Computed values

Mg2ZrPd2 in Cmmm was studied in r2SCAN, where its colour CIELAB (L*) equals 79, its colour CIELAB (a*) equals 2, its colour CIELAB (b*) equals 4 and its colour CIELAB (C*) equals 5. Within r2SCAN, Ti$_2$Ga$_3$ in No. 43 is found to have a colour CIELAB (L*) of 75, a colour CIELAB (a*) of 3, a colour CIELAB (b*) of 2 and a colour CIELAB (C*) of 4.